DFT results

We ran r2SCAN meta-GGA on W₂MnNi₉ (P4/mmm, No. 123) and found that its nearest neighbours (W–Ni) is 2.48 Å, its nearest neighbours (Ni–Ni) is 2.52 Å and its nearest neighbours (Mn–Ni) is 2.53 Å.
When AgZn₄Ga₄ (I4/mmm, No. 139) is calculated with r2SCAN meta-GGA, the nearest neighbours (Ag–Ga) is 2.79 Å and the nearest neighbours (Zn–Ga) is 2.80 Å.
When MnIrGe₂ (P2₁, No. 4) is calculated with r2SCAN meta-GGA, the nearest neighbours (Ir–Ge) is 2.44 Å and the nearest neighbours (Mn–Ge) is 2.44 Å.
We ran r2SCAN meta-GGA on Sr₃Au₃Zn₈ (Immm, No. 71) and found that its nearest neighbours (Au–Zn) is 2.61 Å, its nearest neighbours (Zn–Zn) is 2.64 Å and its nearest neighbours (Sr–Zn) is 3.16 Å.
We ran r2SCAN meta-GGA on YFeCo (P6̄m2, No. 187) and found that its nearest neighbours (Fe–Co) is 2.21 Å and its nearest neighbours (Y–Co) is 3.05 Å.
When Ti3Nb3Pt2 (R32) is calculated with r2SCAN meta-GGA, the nearest neighbours (Ti–Nb) is 2.55 Å and the nearest neighbours (Ti–Pt) is 2.82 Å.
When K₃Cd₂RhO₆ (C2/m, No. 12) is calculated with r2SCAN meta-GGA, the nearest neighbours (Rh–O) is 2.00 Å, the nearest neighbours (Cd–O) is 2.33 Å and the nearest neighbours (K–O) is 2.61 Å.
We ran r2SCAN meta-GGA on ordered YAu₂Ga₀.₅Al₁.₅ (P4̄m2, No. 115) and found that its nearest neighbours (Au–Al) is 2.45 Å, its nearest neighbours (Au–Ga) is 2.58 Å and its nearest neighbours (Y–Au) is 3.28 Å.
When AuGeTe (Pca2₁, No. 29) is calculated with r2SCAN meta-GGA, the nearest neighbours (Au–Ge) is 2.59 Å and the nearest neighbours (Ge–Te) is 2.72 Å.
When RhIrPt₂ (P4mm, No. 99) is calculated with r2SCAN meta-GGA, the nearest neighbours (Rh–Ir) is 2.64 Å and the nearest neighbours (Pt–Pt) is 2.74 Å.
We ran r2SCAN meta-GGA on MnCo₂InC (P4/mmm, No. 123) and found that its nearest neighbours (Co–C) is 1.96 Å, its nearest neighbours (Mn–C) is 1.97 Å and its nearest neighbours (Mn–In) is 2.77 Å.
When Pd8Bi2Se (Immm) is calculated with r2SCAN meta-GGA, the nearest neighbours (Pd–Se) is 2.44 Å, the nearest neighbours (Pd–Bi) is 2.80 Å and the nearest neighbours (Pd–Pd) is 2.82 Å.
We ran r2SCAN+rVV10 on RbAgMgSe2 (Cmme) and found that its nearest neighbours (Ag–Se) is 2.47 Å, its nearest neighbours (Mg–Se) is 2.59 Å and its nearest neighbours (Rb–Se) is 3.55 Å.
When Cd2PdNpO6 (C2/m) is calculated with r2SCAN+U, the nearest neighbours (Np–O) is 1.90 Å, the nearest neighbours (Pd–O) is 2.01 Å and the nearest neighbours (Cd–O) is 2.16 Å.
We ran r2SCAN meta-GGA on Ti2RhPdAl2 (P-6m2) and found that its nearest neighbours (Ti–Ti) is 2.52 Å, its nearest neighbours (Pd–Al) is 2.56 Å and its nearest neighbours (Rh–Al) is 2.56 Å.
We ran r2SCAN meta-GGA on Mg4InGa (P4/mmm) and found that its nearest neighbours (Mg–Ga) is 2.79 Å and its nearest neighbours (Mg–In) is 2.95 Å.
When TlAgPbF₆ (P4₂nm, No. 102) is calculated with r2SCAN meta-GGA, the nearest neighbours (Tl–F) is 2.18 Å, the nearest neighbours (Ag–F) is 2.37 Å and the nearest neighbours (Pb–F) is 2.40 Å.
When Hg₃HfSe₂Cl₆ (P3̄m1, No. 164) is calculated with r2SCAN+rVV10, the nearest neighbours (Hf–Cl) is 2.45 Å and the nearest neighbours (Hg–Se) is 2.52 Å.
We ran r2SCAN+rVV10 on C₁₆H₁₀ClNO₂ (P1̄, No. 2) and found that its nearest neighbours (H–N) is 1.03 Å, its nearest neighbours (C–H) is 1.08 Å, its nearest neighbours (C–O) is 1.22 Å, its nearest neighbours (C–C) is 1.34 Å and its nearest neighbours (C–Cl) is 1.73 Å.
When cesium hexabromouranate(V) (CsUBr₆) (R3̄m, No. 166) is calculated with r2SCAN+U, the nearest neighbours (U–Br) is 2.69 Å and the nearest neighbours (Cs–Br) is 3.93 Å.
We ran r2SCAN+rVV10 on C₁₆H₁₈Cu₄I₄N₆ (P1̄, No. 2) and found that its nearest neighbours (C–H) is 1.09 Å, its nearest neighbours (C–N) is 1.15 Å, its nearest neighbours (C–C) is 1.39 Å, its nearest neighbours (Cu–N) is 1.94 Å and its nearest neighbours (Cu–I) is 2.62 Å.
When RhIr₂O₆ (P321, No. 150) is calculated with r2SCAN meta-GGA, the nearest neighbours (Ir–O) is 1.96 Å and the nearest neighbours (Rh–O) is 1.97 Å.
When NiAl₂TeO₆ (C2/c, No. 15) is calculated with r2SCAN+U, the nearest neighbours (Al–O) is 1.73 Å, the nearest neighbours (Te–O) is 1.99 Å and the nearest neighbours (Ni–O) is 2.02 Å.
We ran r2SCAN+rVV10 on Ca2AuBi (Fm-3m) and found that its nearest neighbours (Ca–Au) is 3.26 Å and its nearest neighbours (Ca–Bi) is 3.26 Å.